Computed values

When the planar-constrained layered hexagonal phase of Al0.67Sc0.33N with 4.17% of the cations replaced by Zn and 4.17% of the anions by O (zero pressure, one Al30Sc16Zn2N46O2 SQS) is calculated with PBEsol (remark: not checked against measurements), the lattice constant a is 3.432 Å and the lattice constant c is 4.300 Å.

When layered hexagonal phase of GaN containing magnesium at 8.33% and zirconium at 8.33% of the cation sites, constrained to stay flat (epitaxially strained to the (0001) plane of the wurtzite phase at -2% biaxial strain, single Ga40Mg4Zr4N48 SQS) is calculated with LDA (remark: not checked against measurements), the lattice constant a is 3.143 Å and the lattice constant c is 5.171 Å.

We ran PBEsol on polar Pca2₁ HfO2 with cation-site fractions of 12.5% Y and 6.25% W (zero pressure, one Hf26Y4W2O64 SQS) (remark: not checked against measurements) and found that its lattice constant a is 5.265 Å, its lattice constant b is 5.050 Å and its lattice constant c is 5.073 Å.

We ran PBEsol on Zn/Ti co-doped zinc-blende Al0.67Sc0.33N (8.33% Zn and 8.33% Ti, as fractions of cation sites) (zero pressure, one Al24Sc16Ti4Zn4N48 SQS) (remark: not checked against measurements) and found that its lattice constant a is 4.564 Å.

We ran PBEsol on layered hexagonal phase of AlN containing magnesium at 16.7% and hafnium at 16.7% of the cation sites, constrained to stay flat (epitaxially strained to the (0001) plane of the wurtzite phase at 0% biaxial strain, single Al32Mg8Hf8N48 SQS) (remark: not checked against measurements) and found that its lattice constant a is 3.244 Å and its lattice constant c is 4.500 Å.

We ran LDA on a SrTiO3-based perovskite alloy with 2 Ba on the Sr sublattice and 2 Zr on the Ti sublattice per 8 formula units (unstressed Cc phase, one quasi-random configuration, a ≤ b ≤ c in the pseudocubic frame) (remark: not checked against measurements) and found that its lattice constant a is 3.932 Å, its lattice constant b is 3.932 Å, its lattice constant c is 3.939 Å, its volume per formula unit is 60.90 Å³, its mean bond angle at the anions that join octahedra is 166.8 degrees and its largest deviation of a cell angle from 90° is 0.2 degrees.

We ran LDA on PbTiO3 with the perovskite structure (film orientation: (110), biaxial strain: +2%, SG: P1, axes: pseudocubic, a ≤ b) (remark: not checked against measurements; one mode may be slightly unstable) and found that its lattice constant a is 3.874 Å, its lattice constant b is 3.980 Å, its lattice constant c is 4.001 Å, its volume per formula unit is 61.65 Å³, its mean bond angle at the anions that join octahedra is 166.8 degrees and its largest deviation of a cell angle from 90° is 2.2 degrees.

When layered hexagonal (held flat) GaN with Be on 12.5% of the cation sites and Si on 12.5% of the cation sites (stress-free, one quasi-random Ga36Be6Si6N48 cell) is calculated with PBEsol (remark: not checked against measurements), the lattice constant a is 3.220 Å and the lattice constant c is 4.682 Å.